Simulation summary

compound & symmetry & case & functional & remark & work function φ [eV] \\
\hline
Ba2IrNiZn6 & R-3m & (11-20) surface, 13.2 Å film & HSE06 hybrid DFT & - & 3.1 \\
orthorhombic ordered Ba$_{1.5}$Sr$_{1.5}$Mg & Immm & (010) facet, 8.9-Å-thick slab & HSE06 hybrid DFT & - & 2.5 \\
LaPt2Ga & P63/mmc & (11-20) surface, 10.9 Å film & HISS & - & 3.7 \\
Rh4Ni & Immm & (001) surface, 6.6 Å film & HSE06 hybrid DFT & doubtful & 4.8 \\
tetragonal ZrTiAg & P4/nmm & (001) facet, 9.3-Å-thick slab & DFT-LDA & - & 4.2 \\
tetragonal Hf$_{5}$Fe$_{4}$Zn & P4/mmm & (101) facet, 12.2-Å-thick slab & DFT (PBEsol) & - & 4.1 \\
monoclinic TiMo$_{3}$ & P2$_{1}$/m & (010) facet, 4.4-Å-thick slab & vdW-DF2 & - & 4.7 \\
tetragonal SrPdZnSn$_{2}$ & P4/nmm & (100) facet, 6.8-Å-thick slab & r2SCAN meta-GGA & - & 3.9 \\
Ti2NAs & R3m & (11-20) surface, 6.3 Å film & DFT-LDA & - & 4.2 \\
tetragonal CoNiCu$_{3}$Al$_{5}$ & P4mm & (110) facet, 8.2-Å-thick slab & DFT (PBEsol) & - & 4.7 \\
GeSSe & - & As substituting for Se in a sheet, 5.56% As & DFT (PBEsol) & doubtful & 4.0 \\
tetragonal TiW$_{2}$ & I4/mmm & (001) facet, 19.0-Å-thick slab & r2SCAN+SOC & - & 4.0 \\
hexagonal Cr$_{4}$GeC$_{2}$As & P-6m2 & (11-20) facet, 7.3-Å-thick slab & TM & doubtful & 4.6 \\
tetragonal Ag$_{3}$Cu & P4/mmm & (110) facet, 8.0-Å-thick slab & DFT (PBEsol) & doubtful & 4.3 \\
EuPd$_{3}$ & - & slab cut parallel to the (111) plane, around 7 angstroms thick, outermost europium swapped out for scandium & HSE03 & - & 4.5 \\
SrLaAu3 & Cmcm & (001) surface, 9.1 Å film & r2SCAN+rVV10 & - & 3.2 \\
Sc2IrCoGa4 & Amm2 & (010) surface, 8.1 Å film & DFT (PBEsol) & - & 4.4 \\
HfZrS2Te2 & - & Bi substituting for Te (next to 2 Hf and 1 Zr) in a sheet, 25% Bi & DFT-LDA & - & 5.4 \\
orthorhombic ScTeSe & Cmcm & (010) facet, 21.7-Å-thick slab & r2SCAN+rVV10 & - & 6.4 \\
tetragonal TaPd & P4/mmm & (110) facet, 5.9-Å-thick slab & HSE06 hybrid DFT & - & 4.3 \\
Heusler TiPd$_{2}$Al & - & (110) facet, 19.7-Å-thick slab & SOGGA & - & 4.3 \\
tetragonal Mg$_{2}$TiAu$_{3}$ & P4/mmm & (101) facet, 6.0-Å-thick slab & optB86b-vdW+SOC & - & 4.0 \\
Rb2WF4Cl2 & C2/m & (010) surface, 6.2 Å film & DFT (PBEsol) & - & 2.4 \\
Rb3O4F & I4/mmm & (110) surface, 11.4 Å film & r2SCAN meta-GGA & - & 3.8 \\